Formula  Symmetry  Case  Method  Remark  Result
K3H2F  Immm  -  SCAN+rVV10  doubtful: it includes the strain energy of another functional's geometry  ΔHf -1.19 eV/atom
TaNiGa  I4mm  -  HSE06  -  N(E) within ~0.2 eV of EF 0.371 states/eV per atom; mean Fermi velocity ⟨vF⟩ 6.533 10⁵ m/s
Ni3CuAl2(100) surface  Cmmm  5.2 Å thick  PBEsol  -  work function φ 4.61 eV
Co2Pd2Ni5  -  (100) film, ca. 10 Å thick, in the ordered crystal's own setting  WC  -  work function φ 4.10 eV
IrCoAl2(110) surface  P4/mmm  6.2 Å thick  HSE06  -  net magnetic moment μ 0.32 μB per atom
Ag3PSe4  Pmn21  -  PBEsol  -  calculated largest energy gap near the Fermi level 0.341 eV; calculated HOMO-LUMO energy gap ΔEHL 0.341 eV
K2CaBr4(100) surface  C2/m  18.3 Å thick  PBEsol  -  CBM depth below vacuum 1.75 eV
In3Al5PAs7  Pm  neutral Al vacancy (site 2 of 5), 32-atom cell  HSE06  -  calculated largest energy gap near the Fermi level 0.984 eV; calculated HOMO-LUMO energy gap ΔEHL 0.000 eV